DFT results

Zr2Ta5 [I4/mmm] by r2SCAN => cell volume per atom 19.5 Å3/atom
KNbO3 [P4mm] by vdW-DF2 (remark: doubtful: the cells may differ in a second way, such as a distortion that only some of them made, so their differences needn't come from the stated change) => electron effective mass m* 0.45 m_e
ZnGa$_{2}$Po$_{4}$ [Aem2] by PBEsol+D3 => calculated bandgap 0.00 eV
Fe [Fm$\bar{3}$m], +3.6% shear strain between [001] and [110] by r2SCAN-L => electronic density of states near the Fermi level (within about 0.2 eV) 1.195 states/eV per atom, Fermi velocity averaged over the Fermi surface 4.120 10⁵ m/s, spin polarisation of the electronic states near the Fermi level 20.17 %, largest on-site spin moment 1.041 Bohr magnetons, strain energy 21.85 meV atom⁻¹, shearing stress (τ) 8.096 GPa [measured: unstrained Fe (γ (fcc), Fm-3m): ordered moment = 0.7 μB (for Fe, approximate, metastable γ-Fe at low temperature)]
Sr$_{6}$In$_{2}$O [Fm$\bar{3}$m] by WC => electronic density of states near the Fermi level (within about 0.2 eV) 1.199 states/eV per atom
CsK$_{2}$Cr$_{3}$Te$_{6}$ [C2/m], spins ferromagnetic by mBJ => magnetic moment 0.75 Bohr magnetons per atom
Sn$_{2}$PtS$_{3}$Se$_{3}$ [P3m1], -1% uniaxial strain along [1-100] by LDA => calculated bandgap 0.27 eV
Mo2NbPtSe8 [P2/m], at 2 GPa by GFN1-xTB (tight binding) (remark: doubtful: it relaxed to a cell whose proportions differ from the given one's by over 8%) => cell volume per atom 18.6 Å3/atom
ordered GaTa$_{0.25}$Nb$_{0.75}$O$_{4}$ [C2], -1.2% uniaxial strain along [001] by PBEsol => calculated bandgap 3.21 eV
HfTi$_{2}$Te$_{6}$ [P$\bar{3}$1m], +1.2% biaxial strain in the (0001) plane by TM (remark: doubtful: the average over energy may be far from the value at the Fermi level itself, and can even change the other way) => electronic density of states near the Fermi level (within about 0.2 eV) 0.446 states/eV per atom
C$_{7}$H$_{5}$IO$_{2}$ [P2$_{1}$] by HSE06+D3 => calculated smallest direct gap 3.252 eV
Fe$_{2}$USi$_{2}$ [I4/mmm], (001) in-plane biaxial strain of +2.25% by r2SCAN (remark: doubtful) => magnetic moment 0.40 Bohr magnetons per atom
In5Sn2 [C2/m], +1.5% uniaxial strain along [100] by r2SCAN => strain energy 0.871 meV atom⁻¹, stress along the uniaxial loading direction (positive for tension) 0.693 GPa
Hf$_{4}$Mn [I4/m] by MACE-MPA-0 (machine-learned potential) => cell volume per atom 19.5 Å3/atom
C15 YbPt$_{2}$ by r2SCAN-L => enthalpy of formation -1.17 eV atom⁻¹
Mn$_{3}$Fe$_{2}$Ni$_{2}$ [Imm2] by PBEsol (remark: doubtful) => enthalpy of formation 0.00 eV atom⁻¹
Pd$_{3}$Co$_{4}$Ru [Cm] by HSE06 => magnetic moment 1.40 Bohr magnetons per atom
Ga$_{4}$Al$_{2}$AsSb$_{5}$ [C2], +1% biaxial strain in the (001) plane, other dimensions held by HSE06 => mean NN distance 2.596 Å, shortest Sb–X distance (X in the first shell) 2.650 Å, distance from Sb to its farthest first-shell neighbor 2.687 Å
epsilon1-Cu$_{3}$Ge, +1% uniaxial strain along [100] by SOGGA11 => electronic density of states near the Fermi level (within about 0.2 eV) 0.279 states/eV per atom
ordered Al$_{0.75}$Ga$_{0.25}$PS$_{3}$Se [P1], -1% biaxial strain in the (001) plane by r2SCAN => lattice parameter along the a axis 7.946 Å, b lattice parameter 8.760 Å, c lattice constant 9.952 Å, density ρ 2.876 g/cc, mean NN distance 2.113 Å, shortest Al–X distance (X in the first shell) 2.269 Å
Mo$_{2}$W$_{7}$ [P$\bar{3}$m1] by r2SCAN => density ρ 17.14 g/cc, mean NN distance 2.738 Å, lattice parameter along the a axis 4.487 Å, c lattice constant 8.216 Å, mean Mo-site bond distance (CN = 8) 2.744 Å
RhPdAs [P4/nmm], +1.6% uniaxial strain along [100] by LDA => cell volume per atom 14.9 Å3/atom
Cs$_{2}$LiNF$_{6}$ [Fm$\bar{3}$m], at 6 GPa by HSE06 => cell volume per atom 13.7 Å3/atom
AuSnBi [I4mm] by N12-SX (remark: doubtful) => Fermi velocity averaged over the Fermi surface 10.84 10⁵ m/s
ordered MoPtS$_{2.5}$Te$_{1.5}$ [P3m1] by HSE06+D3(BJ) => enthalpy of formation -0.25 eV atom⁻¹
FeCo3Ni3 [P63/m], -3.6% biaxial strain in the (0001) plane, other dimensions held by r2SCAN => electronic density of states near the Fermi level (within about 0.4 eV) 0.588 states/eV per atom, spin polarisation of the electronic states near the Fermi level -56.94 %, largest on-site spin moment 2.881 Bohr magnetons, strain energy 52.16 meV atom⁻¹, average in-plane normal stress (+ tensile, − compressive) -24.16 GPa
LiH$_{3}$O$_{2}$ [C2/m], -1.5% biaxial strain in the (001) plane by HSE06+D3 => calculated smallest direct gap 7.100 eV, hole effective mass m$_{h}$* harmonically averaged over directions 3.113 m_e, strain energy 0.844 meV atom⁻¹, average in-plane normal stress (+ tensile, − compressive) -0.935 GPa
RuNi$_{5}$ [Amm2], +3.6% biaxial strain in the (010) plane, other dimensions held by r2SCAN (remark: doubtful) => strain energy 42.36 meV atom⁻¹, average in-plane normal stress (+ tensile, − compressive) 15.50 GPa
SrMnAlIn2 [P4/mmm] by PBEsol (remark: not the ground state; doubtful; without LO-TO splitting) => maximum zone-center phonon frequency (no LO-TO splitting) 428 cm^-1
gamma-MnS [P6$_{3}$mc], at 1 GPa by HSE06 (remark: not the ground state) => magnetic moment 2.50 Bohr magnetons per atom
CrMn$_{2}$Pt [Fm$\bar{3}$m], on the lattice of CrMn2Co by MS-PBEl (remark: doubtful) => electronic density of states near the Fermi level (within about 0.2 eV) 0.536 states/eV per atom, Fermi velocity averaged over the Fermi surface 3.300 10⁵ m/s, spin polarisation of the electronic states near the Fermi level 63.03 %, largest on-site spin moment 3.540 Bohr magnetons
Sr$_{2}$PtH$_{4}$ [I4/mmm] by vdW-DF-cx => calculated smallest direct gap 1.320 eV